DFT results

We ran HSE06+D3 on C2H6Zn (P21/c) and found that its calculated Eg is 5.61 eV. We ran HISS on PbSnCa2AsP (P4mm) (+1% biaxial strain in the (001) plane) and found that its calculated Eg is 0.00 eV. When MgZnSiAl2 (I4mm) (+3% uniaxial strain along [110], other dimensions held) is calculated with GGA-PBEsol, the calculated Eg is 0.00 eV. When CaZn2Ga intermetallic (R-3m) (on the lattice of CaCu2Ga) is calculated with optB86b-vdW, the calculated Eg is 0.00 eV. When NbMoS4 (R3m) (at 3 GPa) is calculated with OFR2, the calculated Eg is 0.00 eV. In the lab, Nb2O5 (amorphous) shows a band gap of 3.4 eV. When ζ-diniobium pentoxide is calculated with sX-LDA, the calculated Eg is 3.91 eV. When In2TlNaICl3 (Pm) is calculated with GGA-PBEsol, the calculated Eg is 1.64 eV. We ran HSE on Ag2PbSiO4 (I-4) (at 16 GPa) and found that its calculated Eg is 2.35 eV. We ran r²SCANh on C14H10 (P21) and found that its calculated Eg is 3.56 eV. When monoclinic tetrathiafulvalene (C6H4S4) (at 6 GPa) is calculated with HLE17, the calculated Eg is 1.34 eV. When carbon dioxide (CO2) (Pbcn) is calculated with HSE06+D3, the calculated Eg is 8.34 eV. When Rb3RhH6 (rubidium rhodium hydride) (Fm-3m) is calculated with HSEsol, the calculated Eg is 4.57 eV. We ran HSE06+D3 on C22H16N2 (P21/c) and found that its calculated Eg is 2.73 eV. We ran HSE on Mn2Ga5 intermetallic (P4/mbm) (+3.6% biaxial strain in the (110) plane, other dimensions held) and found that its calculated Eg is 0.00 eV. We ran PBE0@PBE on Ba2NaO6Br (Fm-3m) and found that its calculated Eg is 3.42 eV. We ran r²SCAN+SOC on TaNbSn4 intermetallic (I422) (+1.5% biaxial strain in the (110) plane) and found that its calculated Eg is 0.00 eV. When Nb2RuCu3 (P63/mmc) is calculated with DFT-LDA, the calculated Eg is 0.00 eV. We ran optB88-vdW on IrB2 (Pmmn) and found that its calculated Eg is 0.00 eV. We ran HSE on Ag5PO4F2 (Amm2) (-3% uniaxial strain along [100]) and found that its calculated Eg is 1.59 eV. We ran GGA-PBEsol on Au2MgSiS2Se2 (C2) and found that its calculated Eg is 1.80 eV. We ran evGW@r²SCAN on Li3BiO4 (lithium bismuth oxide) (I4/mmm) and found that its calculated Eg is 3.17 eV. When Al3Ga5Se7S (P3m1) (+4.5% shear strain between [11-20] and [0001]) is calculated with r²SCAN, the calculated Eg is 1.22 eV. We ran HSE on Mg2TiSiN4 (Pm) and found that its calculated Eg is 4.20 eV. When cubic caesium lead bromide is calculated with HSE06@PBE, the calculated Eg is 2.14 eV. When LaNi4Pb intermetallic (Cmmm) is calculated with PBEsol+DMFT, the calculated Eg is 0.00 eV. When BaCu2Al (R-3m) is calculated with vdW-DF3-opt2, the calculated Eg is 0.00 eV. We ran HSE on Mn6S4SeTe (Cm) (+1.5% uniaxial strain along [001]) (remark: not the ground state) and found that its calculated Eg is 1.32 eV. We ran HISS on V4ZnAlC2 (P-6m2) (+3% uniaxial strain along [1-100]) and found that its calculated Eg is 0.00 eV. We ran r²SCAN0 on Ba3CaW2O6F8 (P1) and found that its calculated Eg is 6.38 eV. When FeZnSn2O6 (iron zinc tin oxide) (R3) is calculated with HSE, the calculated Eg is 0.00 eV. When HfPdAgAl intermetallic (P-43m) is calculated with DFT-LDA, the calculated Eg is 0.00 eV. When copper(I) dicyanamide (CuC2N3) (Cmcm) is calculated with PBEsol+D3(BJ), the calculated Eg is 1.67 eV.